compound, symmetry, method, computed band gap [eV], measured
MnF3, C2/m, r²SCANh, 3.28, -
LBO (LBO), -, DD-r²SCANH, 10.78, "band gap = 7.78 eV (298 K, direct)"
tetragonal K4OCl2, I4/mmm, DFT-HSE06, 2.19, -
triclinic NaFe4Nb3O12, P1, r²SCAN+U, 1.03, -
orthorhombic MgCuP, Pnma, DD-r²SCANH with spin-orbit coupling, 0.53, -
chalcostibite CuSbS2, Pnma, r²SCAN+rVV10, 0.98, "band gap = 1.5 eV (direct, p-type)"
hexagonal RbBeP, P63/mmc, LAK, 1.34, -
triclinic PtBrCl, P-1, DFT-HSE06, 2.20, -
ScMnNi4, P63mc, DFT-r2SCAN, 0.00, -
monoclinic CsCoAlF6, C2/m, r²SCAN+U, 3.91, -
triclinic LiBe(SO4)F, P-1, DFT-HSE06, 8.44, -
hexagonal IrSCl, P63mc, DFT-HSE06, 2.77, -
monoclinic Fe4AsP, Pm, DFT-r2SCAN, 0.00, -
monoclinic Li3ScBr6 (lithium scandium bromide), C2, DD-r²SCANH with spin-orbit coupling, 5.64, -
tetragonal Nb4O5, I4/mmm, DFT-r2SCAN, 0.00, -
tetragonal CsLiMnTe2, I-4m2, r²SCAN+rVV10, 2.07, -